crystal & space group & case & theory & remark & result \\
\hline
CaF2 & Fm-3m & B on Ca's site & DD-RSH-CAM & the host's gap may be too wide; this method missed its lab check & transition level above valence band (+1/-1) 10.35 eV; transition level below conduction band (+1/-1) 2.99 eV; transition level above valence band (-1/-2) 11.37 eV; transition level below conduction band (-1/-2) 1.98 eV; transition level above valence band (-2/-3) 12.26 eV; transition level below conduction band (-2/-3) 1.08 eV \\
outward diffusion of H at the ferromagnetic Co(0001) surface & - & from the preferred subsurface site in the top 2.15 Å to the preferred adsorption site, at 2.1 H atoms per nm², without tunneling & RPBE + harmonic transition-state theory on rescaled rev-vdW-DF2 geometries and vibrations & - & log10 of the rate constant in s⁻¹ (200 °C) 11.2; log10 of the rate constant in s⁻¹ (300 °C) 11.5; log10 of the rate constant in s⁻¹ (400 °C) 11.8 \\
1L-WSe$_{2}$/1L-MoSe$_{2}$/1L-WSe$_{2}$ (AbA BaB AbA) & - & stacking written from the bottom layer up, anion sites capitalized, lattice mismatch fully accommodated by strain & r2SCAN+rVV10 & not checked against measurements & lattice constant 3.303 Å; biaxial strain of the WSe2 layer -0.01 %; biaxial strain of the MoSe2 layer 0.02 %; interlayer binding energy (per interface) 22.19 meV/Å²; electrostatic potential step (vacuum above minus below) 0.0 mV; out-of-plane 2D polarization (positive upward) 0.000 pC/m \\
wurtzite GaN with 16.7% Gd on the cation sublattice & - & (0001) film, ε$_{xx}$ = ε$_{yy}$ = 0%, single SQS cell (Ga$_{40}$Gd$_{8}$N$_{48}$) & LDA & the same calculation in r2SCAN+rVV10 missed its lab check & optical permittivity perpendicular to c 6.26; optical permittivity along c 6.36 \\
bare ruthenium(0001) & - & inhibitor layer of HCOOH (bound by HCOOH → CHO2* + ½ H2), A = 1.57 nm² per cell & r2SCAN+rVV10 & this method missed its lab check on layers' densities and losses & reaction energy per added molecule (from 5.1 to 6.3 per nm²) -1.67 eV; reaction energy per added molecule (from 6.3 to 7 per nm²) -1.69 eV; reaction energy per added molecule (from 7 to 7.6 per nm²) -1.35 eV; reaction energy per added molecule (from 7.6 to 8.3 per nm²) -0.14 eV \\
OH-terminated m-HfO$_{2}$(001) (7.6 bridging OH nm⁻²) & - & surface O atom (bonded to 2 Hf, and to Hf of the adsorbate; 0.2 Å below the adsorbate-free surface's top heavy atom) beside the adsorbed product of the step O-Hf(NEtMe)3* + H2O → O-Hf(NEtMe)2(OH)* + HNEtMe (earlier: Hf(NEtMe)4 binds at O-H and loses NEtMe as HNEtMe), adsorbed at a surface density of 0.95 × 10¹⁴ per cm² & HSE06 ΔSCF on r2SCAN+rVV10 geometries & its lab check passed, but had no case like this; the product may have lower forms & core-level O 1s binding energy (from the vacuum level of the adsorbate-free surface, calibrated to one measured line) 535.28 eV; core-level O 1s binding-energy shift (relative to the substrate's own line) -0.04 eV \\
organosilicate glass (SiCOH) with CH3/Si = 2/3 (Si$_{27}$C$_{18}$O$_{45}$H$_{54}$ model) & - & reaction Si-O + NH3 → Si-NH2 + H-O of one molecule with one Si-O bond, one site picked for a low-lying TS, d(Si–O) = 1.64 Å, ∠Si–O–Si = 130°, attacked Si bound to 3 O + 1 C, leaving O to 2 Si & r2SCAN on r2SCAN+rVV10 geometries & the same calculation in r2SCAN+rVV10 missed its lab check on reaction energies; the glass is a bond-switching model & reaction energy (from the free gas and the empty glass, negative if favourable) 0.38 eV \\
splitting of adsorbed SiIN(CH$_{3}$)$_{2}$ into adsorbed SiN(CH$_{3}$)$_{2}$ and one iodine adatom on the silicon-terminated (210) face of HfSi (axis lengths b < c < a) & - & - & RPBE//rev-vdW-DF2 & not checked against measurements & reaction energy (each species adsorbed separately) -0.28 eV \\
gas-phase dissociation Hf(NH2)(NMe2)3 → Hf(NH2)(NMe2)2 + NMe2 & - & - & PBE0-D3(BJ)//ωB97X-D3(BJ) & not checked against measurements & bond dissociation energy at 0 K 3.89 eV \\
InP & F-43m & in biaxial tension in (100), equal strains in the plane, free along its normal & r2SCAN & - & in-plane normal stress (along [010], at the highest stress, positive in tension) 11.3 GPa; in-plane normal stress (perpendicular to [010] in the plane, at the highest stress, positive in tension) 11.3 GPa; shortest In-P distance (among the unstrained crystal's neighbours, at the highest stress) 2.75 Å; longest In-P distance (among the unstrained crystal's neighbours, at the highest stress) 2.75 Å \\
interstitial O in amorphous InGaZnO4 & - & at a site where it rests at charge 0 as a peroxide ion, with O bonded to In at 2.22 Å, and O bonded to Ga at 1.92 Å, Ga at 2.08 Å, In at 2.39 Å & r2SCAN & a learned potential made the glass; not checked against measurements, and a related check on crystals missed; one site in one model; includes a lasting rearrangement of the glass & transition level above valence band (0/-2) 0.48 eV \\
SiFI$_{2}$* dissociation to SiFI* + I* on the CoSi(100) surface exposing both Co and Si & - & - & harmonic transition-state theory on r2SCAN+rVV10//rev-vdW-DF2 & the same calculation in rev-vdW-DF2 missed its lab check on barriers; the slab's lower magnetic state isn't used & log10 of the forward rate constant in s⁻¹ (200 °C) 9.9; log10 of the forward rate constant in s⁻¹ (300 °C) 10.4; log10 of the forward rate constant in s⁻¹ (400 °C) 10.7; log10 of the backward rate constant in s⁻¹ (300 °C, per site at unit coverages) 9.7 \\
alpha-gallium(III) nitride & - & Sn dopant on a Ga site ($\mathrm{Sn_{Ga}}$) & r2SCAN with HSE06 band edges & this method missed its lab check & highest stable charge 1 e; lowest stable charge 0.00 e \\
amorphous In-Zn-O with In:Zn = 1:2 & - & In atom (bonded to 6 O at 2.14 to 2.37 Å), quenched sample no. 2, free of defects & HSE06 on r2SCAN geometries & such values missed their lab check, which had only other elements; a learned potential made the glass; the sign means little, as η is near 1 & quadrupole coupling C_Q of ¹¹⁵In -174 MHz \\
(100)-oriented Si$_{0.5}$Ge$_{0.5}$ with a 2×1 surface whose dimer atoms each carry one H & - & etch step (*Si)GeH3 + *Si-H → *Si + *Si + GeH4(g) (GeH4 leaving, with a neighbour's H; once the site has reacted with 2 H2), reacting Ge initially has nearest neighbors H at 1.53, 1.53 and 1.54 Å and Si at 2.39 Å and loses its bond to the one at 2.39 Å, 1.22 nm² cell & HSE06-D3(BJ)//r2SCAN+rVV10 & r2SCAN+rVV10 missed its lab check on barriers; one random arrangement of the alloy & activation barrier 2.12 eV \\
single Co atom adsorbed on the pristine β-Mo$_{2}$N(001) surface & - & - & rev-vdW-DF2 & the same calculation in r2SCAN+rVV10 missed its lab check on barriers & hopping diffusion barrier in the easiest direction 0.930 eV \\
2H-tungsten diselenide & - & Bi dopant on a W site ($\mathrm{Bi_{W}}$) & r2SCAN+rVV10 & - & distance from the Bi atom to its nearest neighbour, Se (charge -2) 2.74 Å; displacement of the Bi atom from the lattice site (charge -2) 0.16 Å \\
CH$_{2}$* → CH* + H* on the Si-terminated NbSi$_{2}$(10$\bar{1}$2) surface & - & - & r2SCAN+rVV10//rev-vdW-DF2 & not checked against measurements & reaction energy (each species adsorbed separately) -0.18 eV \\
polar orthorhombic (Pca21) ZrO$_{2}$ with Ge on 6.25% of the cation sites & - & (001) film, ε$_{xx}$ = ε$_{yy}$ = -3%, single SQS cell (Zr$_{30}$Ge$_{2}$O$_{64}$) & r2SCAN & not checked against measurements & mean static permittivity (at fixed strain) 24.5; static permittivity normal to the film (at fixed strain) 29.8; mean optical permittivity 5.01; static permittivity along the long axis a (at fixed strain) 19.3; static permittivity along b (at fixed strain) 24.2; static permittivity along the polar axis c (at fixed strain) 29.8 \\
Si(100)-(2×1) passivated with one Cl per dimer atom (two per dimer) & - & etch step (*Si)2SiCl2 + HCl(g) → (*Si)SiCl3 + *SiH (HCl breaking the Si-Si back bond; once the site has reacted with 1 HCl), surface area of 1.18 nm² per cell & transition-state theory on RPBE//r2SCAN+rVV10 & r2SCAN+rVV10 missed its lab check on barriers; includes the strain of a crowded layer & log10 of the rate of crossing the barrier in s⁻¹ (from the gas at 1 Torr, per free site, 25 °C) -35.8; log10 of the rate of crossing the barrier in s⁻¹ (from the gas at 1 Torr, per free site, 250 °C) -19.4; log10 of the rate of crossing the barrier in s⁻¹ (from the gas at 1 Torr, per free site, 600 °C) -10.5 \\
the Σ37 (610)[001] symmetric tilt grain boundary in rock-salt TiN & - & - & r2SCAN & - & radius of the largest interstitial hole, to the nearest nucleus 2.99 Å \\
reaction 1/2 [RhCl(CO)2]2(g) + 1/4 [AlH(CH3)2]2(g) → Rh(s) + 1/2 Al(CH3)Cl2(g) + 2 CO(g) + 1/2 CH4(g) & - & - & RPBE//rev-vdW-DF2 & this method missed its lab check, putting depositions too far uphill & electronic reaction energy 0.39 eV; reaction free energy with each gas at 1 bar (200 °C) -1.19 eV; reaction free energy with each gas at 1 bar (300 °C) -1.50 eV; reaction free energy with each gas at 1 bar (400 °C) -1.80 eV \\
gas-phase ion-pair formation e⁻ + c-C4H2F6 → C4H2F5⁺ (SMILES F[C]1CC(F)(F)C1(F)F) + F⁻ + e⁻ & - & parent molecule: 1,1,2,2,3,3-hexafluorocyclobutane & ωB97M-V//ωB97X-D3(BJ) & not checked against measurements & thermochemical threshold energy at 0 K 10.56 eV \\
gaseous IrF2 & - & name: iridium difluoride & ωB97M-V//ωB97X-D3(BJ) & - & Ir 5d share of the orbital emptied by vertical ionization 100 %; root-mean-square radius of the orbital emptied by vertical ionization 1.0 Å \\
amorphous In-Ga oxide (In:Ga = 1:5) & - & Ga atom (bonded to 5 O at 1.88 to 2.02 Å) (the higher in coupling of 2 such), defect-free, quenched sample 2 & r2SCAN with semicore states & such values missed their lab check; a learned potential made the glass & quadrupole coupling C_Q of ⁷¹Ga 24.4 MHz \\
SrTiO$_{3}$ (perovskite, 8 f.u. cell, 4 Ca in place of Sr) & - & one quasi-random cell, (001) film at -1% biaxial strain, space group Pm, pseudocubic axes a ≤ b, single domain at 0 K and fixed strain & PBEsol & the same calculation in r2SCAN+rVV10 missed its lab check; the perovskite cell's tilts and polarity may come from its cation order; for one orientation of the dopants; the cell is polar, so this may be a frozen ferroelectric's response; r2SCAN+rVV10 missed a lab check of how strain shifts anatase's soft mode; omits the quantum motion that keeps real SrTiO3 non-polar & polarization induced by 1 MV/cm (normal to the film, in the softer sense) 6.74 μC/cm²; energy density stored at 1 MV/cm (normal to the film, in the softer sense) 3.73 J/cm³ \\
YZnSn$_{2}$ & #129 & at the r2SCAN equilibrium geometry & HSE06 + Boltzmann transport with a constant mean free path & not checked against measurements & transverse orbital magnetoresistance Δρ/ρ (averaged over three axes, with field times mean free path at 100 T nm) 3.1 %; transverse orbital magnetoresistance Δρ/ρ (averaged over three axes, with field times mean free path at 1000 T nm) 68 %; longitudinal orbital magnetoresistance Δρ/ρ (averaged over three axes, with field times mean free path at 100 T nm) 2.1 %; longitudinal orbital magnetoresistance Δρ/ρ (averaged over three axes, with field times mean free path at 1000 T nm) 37 % \\
gaseous GaHMe2⁺ & - & doublet, cation of: hydridodimethylgallium & ωB97X-D3(BJ) & - & Hirshfeld charge on the Ga atom 0.72 e; Hirshfeld charge on the lone H on the central Ga -0.03 e; least positive Hirshfeld charge on one methyl ligand 0.04 e; most positive Hirshfeld charge on one methyl ligand 0.27 e; Hirshfeld spin population on the Ga atom 0.17; Hirshfeld spin population on the lone H on the central Ga 0.03 \\
pair of neutral Tc and Hf atoms in vacuum & - & lowest state found, positive when the dipole vector (− to +) points toward Hf & scalar-relativistic r2SCAN & - & dipole moment (1.4 Å apart) 0.25 D; dipole moment (1.5 Å apart) -0.21 D; dipole moment (1.6 Å apart) -0.43 D; dipole moment (1.8 Å apart) -0.53 D; dipole moment (2 Å apart) -0.10 D \\
clean (111) surface of copper & - & O atom (bonded to C, and to Cu of the surface) of intact adsorbed MeCHO, adsorbed at a surface density of 1.14 × 10¹⁴ per cm² & r2SCAN ΔSCF on r2SCAN+rVV10 geometries & - & core-level O 1s binding energy (from the Fermi level, calibrated to one measured line) 531.79 eV \\
CuNbTe$_{2}$ & #11 & r2SCAN cell and atomic positions, with c > a > b & PBEsol + Boltzmann transport with a constant mean free path & the same calculation in r2SCAN missed its lab check; so anisotropic that a polycrystal's value can lie far from the mean & ordinary weak-field Hall coefficient at 295 K (negative if electron-like) (averaged over directions) 0.851 ×10⁻¹⁰ m³/C \\
WSSe/MoSe$_{2}$ van der Waals bilayer (AbA BcB, upper layer ordered S-W-Se from the interface) & - & stacking written from the bottom layer up, anion sites capitalized, lattice mismatch fully accommodated by strain & optB86b-vdW & not checked against measurements; sensitive to the choice of valence shells & interlayer spacing between the facing atomic planes 3.084 Å \\